DFT results

Q: What does harmonic transition-state theory on optB88-vdW//rev-vdW-DF2 give for the reaction NiCl2* → NiCl* + Cl* on Ni-terminated δ-Ni2Si(100) (axes b < a < c) precovered with 3.8 N(CH3)2 per nm² (1.05 nm² cell) (remark: the same calculation in rev-vdW-DF2 missed its lab check on clean surfaces' barriers; the surface itself rearranges; the layer rearranges into a higher form than its reference, and a lower one may exist)?
A: The log₁₀ of the forward rate constant k$_f$ (s⁻¹) at 200 °C is 12.0, the log₁₀ of the forward rate constant k$_f$ (s⁻¹) at 300 °C is 12.2, the log₁₀ of the forward rate constant k$_f$ (s⁻¹) at 400 °C is 12.3 and the log10(reaction probability per collision from the gas) at 300 °C, site blocking by the layer ignored is 0.0.